Formula; Symmetry; Case; Theory; Result
InAl2As2Sb; P3m1; on the lattice of GaAl2As2Sb; DFT (PBEsol); "average nearest-neighbor distance 2.461 Å; mean distance d_avg of the 4 nearest atoms from the In site 2.602 Å"
SnYSbS₄; I4̄m2, tetragonal; using the SnBiSbS₄ cell parameters; DFT (PBEsol); "average nearest-neighbor distance 2.701 Å; mean distance d_avg of the 6 nearest atoms from the Y site 2.750 Å"
Cd₆S₃SeTe₂; P3m1, trigonal; [112̄0] axis strained by +1.5%, remaining dimensions unchanged; DFT (PBEsol); "average nearest-neighbor distance 2.617 Å; minimum first-shell distance around Se 2.634 Å; maximum distance from Se to its first-shell neighbors 2.654 Å"
GaSe; P63/mmc; on the lattice of GaTe; PBE+D3(BJ); "average nearest-neighbor distance 2.529 Å; mean distance d_avg of the 3 nearest atoms from the Se site 2.576 Å"
beta-Li₃AsO₄; -; +1.5% biaxial (001) strain at constant perpendicular cell length; DFT (PBE); "average nearest-neighbor distance 1.826 Å; minimum first-shell distance around Li 1.975 Å; maximum distance from Li to its first-shell neighbors 2.066 Å"
LaAgO₂; R3̄m, rhombohedral; [0001] axis strained by +2%, remaining dimensions unchanged; DFT (PBEsol); "average nearest-neighbor distance 2.138 Å; minimum first-shell distance around La 2.431 Å; maximum distance from La to its first-shell neighbors 2.431 Å"
kesterite Cu₂ZnSnS₄; -; under +4.5% shear between [001] and [110]; DFT (PBEsol); "average nearest-neighbor distance 2.303 Å; minimum first-shell distance around Cu 2.277 Å; maximum distance from Cu to its first-shell neighbors 2.285 Å"
Na₂TaNO₆; R32, rhombohedral; using the Na₂VNO₆ cell parameters; DFT (PBEsol); "average nearest-neighbor distance 1.674 Å; mean distance d_avg of the 3 nearest atoms from the Ta site 1.803 Å"
PtNi₃Ge₄; Pm, monoclinic; +2.25% biaxial (100) strain at constant perpendicular cell length; DFT (PBEsol); "average nearest-neighbor distance 2.386 Å; minimum first-shell distance around Ni 2.328 Å; maximum distance from Ni to its first-shell neighbors 2.944 Å"
YAgTe₂; P4̄2₁m, tetragonal; [110] axis strained by +2%, remaining dimensions unchanged; DFT (PBEsol); "average nearest-neighbor distance 2.896 Å; minimum first-shell distance around Y 2.966 Å; maximum distance from Y to its first-shell neighbors 3.183 Å"
Sn₃S₂Se; I4/mmm, tetragonal; using the Pb₃S₂Se cell parameters; DFT (PBEsol); "average nearest-neighbor distance 2.914 Å; mean distance d_avg of the 6 nearest atoms from the Sn site 2.982 Å"
PrTiO3; R-3c; +2% biaxial strain in the (0001) plane, other dimensions held; DFT (PBE); "average nearest-neighbor distance 2.121 Å; minimum first-shell distance around Ti 2.023 Å; maximum distance from Ti to its first-shell neighbors 2.023 Å"
Ba₂YCu₃O₈; P4/mmm, tetragonal; +1.5% biaxial (100) strain at constant perpendicular cell length; DFT (r2SCAN); "average nearest-neighbor distance 2.121 Å; minimum first-shell distance around Cu 1.943 Å; maximum distance from Cu to its first-shell neighbors 2.026 Å"
CoNiSi₄; P4/mmm, tetragonal; [001] axis strained by +1.5%, remaining dimensions unchanged; DFT (PBE); "average nearest-neighbor distance 2.333 Å; minimum first-shell distance around Ni 2.358 Å; maximum distance from Ni to its first-shell neighbors 2.358 Å"
Bi; -; 2D slab; DFT (PBEsol); "average nearest-neighbor distance 2.969 Å; vertical height h between the lowest and highest atoms 2.950 Å; length of lattice vector a 4.548 Å; unit-cell edge length b 4.827 Å; mean distance d_avg of the 3 nearest atoms from the Bi site 3.043 Å"
ordered Zr₀.₂₅Hf₀.₇₅N; C2/m, monoclinic; using the ZrTi₃N₄ cell parameters; DFT (PBEsol); "average nearest-neighbor distance 2.142 Å; mean distance d_avg of the 6 nearest atoms from the Hf site 2.144 Å"